rhombohedral Cr3BiLi4O8 (R-3m) was studied in PBE+U, where its volume equals 10.4 Å³/atom. antiperovskite PbSr3O (Pm-3m) was studied in DFT (PBEsol), where its bulk modulus equals 47 GPa. Within DFT-LDA, tetragonal SnTiCa2O6 (P4/mmm) (remark: without LO-TO splitting) is found to have a highest zone-center phonon of 862 cm-1. h-boron nitride (P63/mmc) was studied in GW (G₀W₀@PBEsol), where its calculated band gap equals 5.09 eV. Experiment gives it a band gap of 6.0 eV (hexagonal). Cd2Zn2S3Se (P3m1) was studied in MACE-MPA-0 (machine-learned potential) (remark: without LO-TO splitting), where its highest zone-center phonon equals 306 cm-1. tetragonal TaTiSr2O6 (P4/mmm) (under uniaxial strain of -3% in the [100] direction) was studied in WC, where its density of states within about 0.2 eV of the Fermi level equals 0.193 states/eV per atom, its energy relative to the unstrained cell equals 13.71 meV/atom and its uniaxial stress, positive in tension equals -12.17 GPa. Within DFT (PBEsol), monoclinic In4N3Cl3 (Cm) (ε_biax = -0.5% in the (001) plane) is found to have a volume of 20.5 Å³/atom. SnSiO4 (F-43m) was studied in r2SCAN meta-GGA, where its calculated band gap equals 3.87 eV. Within r2SCAN meta-GGA, ZrAl (R-3m) is found to have a density of states within about 0.2 eV of the Fermi level of 0.833 states/eV per atom and a mean Fermi velocity of 4.173 10⁵ m/s. Within DFT (PBE), RuAl2 (I4/mmm) (-1% uniaxial strain along [100]) is found to have a volume of 13.9 Å³/atom. trigonal ScBN2 (P-3m1) was studied in PET-OMat-S (machine-learned potential), where its formation energy equals -0.28 eV/atom. Within PBE+U, monoclinic SnV4Pb5O15 (Cm) is found to have a calculated gap between filled and empty bands at the mesh's k-points, which can be wider than the band gap (0 if under 0.1 eV) of 1.86 eV.